compound, symmetry, system, method, remark, result, expt.
rhombohedral SnSc2Te4, R-3m, "neutral tin vacancy, relative to the pure elements, supercell of 28 atoms", MACE-MPA-0 (machine-learned potential), doubtful: it includes the strain energy of another functional's geometry, defect formation energy -0.64 eV, -
orthorhombic CoCrS2Br2, Pmm2, -, rVV10, -, energy of formation -0.73 eV/atom, -
γ-Y2Si2O7, P21/c, "(010) surface, 5.4 Å film", HSE06@PBE, -, electron affinity 2.02 eV, -
orthorhombic platinum silicide(001) surface, Pnma, 5.9-Å-thick slab, DFT-LDA, doubtful: it includes the strain energy of another functional's geometry, surface energy 1.93 J/m2, -
trigonal HfZr2N3, P-3m1, -, DFT (PBEsol), -, bulk modulus 276 GPa, -
hexagonal tungsten(VI) oxide(11-20) surface, P6/mmm, 5.0-Å-thick slab, AM05, -, work function 5.59 eV, WO3 (P21/c): work function = 6.8 eV (photoemission spectroscopy)
TlPb, -, "(11-20) film, about 10 Å thick ({110} on the underlying cubic axes)", DFT (PBE), -, theoretical band gap 0.00 eV, -
cubic NbCoPb, F-43m, -, DFT-LDA, -, theoretical smallest direct gap 1.238 eV, -
monoclinic Sn4GeSeTe4, Cm, -, DFT (PBEsol), -, theoretical gap between filled and empty levels 0.123 eV, -
monoclinic CdHgZnTe3(010) surface, Cm, 9.2-Å-thick slab, DFT (PBEsol), doubtful: it includes the strain energy of another functional's geometry, surface energy 0.24 J/m2, -
gamma-copper iodide(110) surface, F-43m, 18.9-Å-thick slab, DFT (PBEsol), -, surface energy 0.16 J/m2, -
trigonal InGa5P6, P3m1, -, GFN1-xTB (tight binding), -, shear modulus (Hill average) 36.86 GPa; Young's modulus (Hill average) 94.34 GPa; elastic constant C11 123.1 GPa; elastic constant C12 49.17 GPa; elastic constant C13 36.50 GPa; elastic constant C33 152.0 GPa, -
tetragonal BaCa3F4Cl4, I4mm, -, PBE0@PBE, -, theoretical band gap 7.86 eV, -
monoclinic CoCu2, C2/m, -, EAM (force field), -, lowest optical phonon at the zone centre (negative if imaginary) 114.7 cm⁻¹, -
rhombohedral TlIn(11-20) surface, R-3m, 10.4-Å-thick slab, r2SCAN meta-GGA, doubtful: it includes the strain energy of another functional's geometry, surface energy 0.35 J/m2, -
cubic lithium aluminium hydride(110) surface, P-43m, 14.2-Å-thick slab, DFT (PBEsol), -, theoretical smallest direct gap 3.748 eV, -